Ta2Ni3Ga [P63/mmc, No. 194]
functional: DFT-r2SCAN
principal EFG component Vzz at the Ta site: -4.46 ×10²¹ V/m²
asymmetry parameter of the electric field gradient at Ta: 0.00
absolute value of eQV_zz/h at the tantalum nucleus: 342 MHz
highest nuclear quadrupole resonance frequency of tantalum: 73.2 MHz
principal EFG component Vzz at the Ni site: -1.15 ×10²¹ V/m²
asymmetry parameter of the electric field gradient at Ni: 0.64